DFT results

With PBEsol, we obtain for SrAg2Te2 in I4/mmm a mean electron effective mass of 0.20 electron masses. With PBEsol, we obtain for SnTaTiHf in P4mm a resistivity times mean free path, ρλ (mean over directions) of 14.19 10⁻¹⁶ Ω m², a resistivity times mean free path, ρλ (in the basal plane) of 14.10 10⁻¹⁶ Ω m², a resistivity times mean free path, ρλ (along c) of 14.37 10⁻¹⁶ Ω m², a Poisson's ratio (Hill average) of 0.317, a longitudinal speed of sound in a polycrystal of 4.281 km/s and a transverse speed of sound in a polycrystal of 2.217 km/s. With HSE06, we obtain for Mg₄RbSb₃ in P4/mmm a formation energy of -0.59 eV per atom. Calculations on Ag₃CuMg₄Sb₄ in P4̄3m with r2SCAN yield a density of 6.069 g/cm³, a mean distance to the nearest neighbour of 2.730 Å, a lattice constant a of 6.429 Å, a mean distance from Ag to its 8 nearest neighbours of 2.811 Å and a mean distance from Cu to its 8 nearest neighbours of 2.707 Å. Calculations on CoNbSi in F4̄3m (+1.5% uniaxial strain along [111]) with BEEF-vdW yield a volume of 15.0 Å³ per atom. With PET-OMAD-S (machine-learned potential), we obtain for Hf2InAlC in P4/mmm a volume of 16.5 Å³ per atom. With r2SCAN, we obtain for Ga4N3P in P3m1 a density of states within about 0.2 eV of the Fermi level of 0.045 states/eV per atom. With PBEsol, we obtain for Ca6S5Se in C2/m (at 6 GPa) a lowest optical phonon at the zone centre (negative if imaginary) of 133.1 cm⁻¹, a mean electronic relative permittivity of 5.595 and a long-wavelength refractive index (mean over directions) of 2.365. Calculations on B₅PAs₃Sb in R3m with PBEsol yield a volume of 14.0 Å³ per atom. With PBEsol, we obtain for Mo3Bi in Pm-3n a longitudinal speed of sound in a polycrystal of 5.128 km/s, a transverse speed of sound in a polycrystal of 2.529 km/s and an elastic Debye temperature of 328.8 K. Calculations on AlGa₂PtLa in Imm2 with r2SCAN yield a density of states within about 0.2 eV of the Fermi level of 0.448 states/eV per atom, a Drude plasma energy (mean over directions) of 4.566 eV and a resistivity times mean free path, ρλ (mean over directions) of 14.85 10⁻¹⁶ Ω m². With r2SCAN, we obtain for ordered Al₀.₅Ga₀.₅As₀.₇₅Sb₀.₂₅ in Amm2 a formation energy of -0.43 eV per atom. With r²SCAN+SOC, we obtain for Zn₄Cu₆VTa in I4/mmm (at 5 GPa) a volume of 12.4 Å³ per atom. With HSE06, we obtain for GaPtYCa in Amm2 a density of states within about 0.2 eV of the Fermi level of 0.486 states/eV per atom, a mean Fermi velocity of 4.448 10⁵ m/s, a shear modulus (Hill average) of 23.73 GPa, a Young's modulus (Hill average) of 63.28 GPa, a Poisson's ratio (Hill average) of 0.333 and a longitudinal speed of sound in a polycrystal of 3.727 km/s. Calculations on Se2S in C2 with AFQMC yield a cohesive energy of 2.702 eV/atom. With r2SCAN, we obtain for CdLiRbO₂ in C2/m (+3% biaxial strain in the (001) plane) a lowest optical phonon at the zone centre (negative if imaginary) of 52.02 cm⁻¹, a mean electronic relative permittivity of 3.565 and a long-wavelength refractive index (mean over directions) of 1.888. Calculations on AlB2-type zirconium diboride in P6/mmm with MS-PBEl yield a density of states within about 0.4 eV of the Fermi level of 0.101 states/eV per atom. Calculations on AlGa₃NAs₃ in Pmm2 with r²SCAN+SOC yield a volume of 19.4 Å³ per atom. With BEEF-vdW, we obtain for Ta6NiPt in Pm-3 a volume of 17.1 Å³ per atom. With PBEsol, we obtain for ordered AlAs₀.₅Sb₀.₅ in P3m1 an elastic constant C13 of 30.79 GPa, an elastic constant C33 of 127.2 GPa, an elastic constant C44 of 25.98 GPa, a Poisson's ratio (Hill average) of 0.275, a Vickers hardness (empirical estimate) of 4.876 GPa and a longitudinal speed of sound in a polycrystal of 5.087 km/s. Calculations on Al₃Sr₂ in Fdd2 with PBEsol yield a calculated band gap of 0.00 eV. With r²SCAN+rVV10, we obtain for PbSnSeTe in P6₃mc (on the lattice of SnCdSeTe) a mean distance to the nearest neighbour of 2.838 Å and a mean distance from the Pb site to its 3 nearest neighbours of 2.787 Å. With r²SCAN-L, we obtain for AlCuPt in P3̄m1 a volume of 13.9 Å³ per atom. Calculations on Nb₂TiSi₂C₅ in R3m with r2SCAN (remark: without LO-TO splitting) yield a highest zone-center phonon frequency of 764 cm⁻¹. Calculations on Ta5Rh in P4/mmm (+1% biaxial strain in the (001) plane) with r²SCAN+SOC yield a density of states within about 0.2 eV of the Fermi level of 0.804 states/eV per atom, an energy relative to the unstrained cell of 3.200 meV/atom and a mean in-plane stress, positive in tension of 2.843 GPa. With r2SCAN, we obtain for ordered BaSe₀.₂₅Te₀.₇₅ in Pmmm (-1.6% biaxial strain in the (001) plane) a longest distance from Te to its first shell of neighbours of 3.566 Å and a strain normal to the (001) plane of 1.184 %. Calculations on AlZn₂NO₂ in Cmc2₁ with PBEsol+D3(BJ) yield a mean electron effective mass of 0.25 electron masses. Calculations on CuMoTiHf in F4̄3m with PET-OMat-S (machine-learned potential) yield a volume of 16.4 Å³ per atom. With PET-OMAD-S (machine-learned potential), we obtain for Cd₃Hg₃S₅Se in P3m1 a bulk modulus of 57 GPa. Calculations on ordered Si₀.₅Ge₀.₅ in P6̄m2 with r2SCAN yield an energy relative to the zinc blende structure of 10.01 meV/atom. With PBEsol, we obtain for Al₄BSb₅ in R3m (remark: without LO-TO splitting) a highest zone-center phonon frequency of 543 cm⁻¹. With r²SCAN+D3(BJ), we obtain for Ca₄ClF₃At₄ in I4̄2m (remark: doubtful: the cell and its end members may not have kept one structure) an energy of mixing from CaFAt and CaClAt in the P4/nmm structure of 50.39 meV/atom.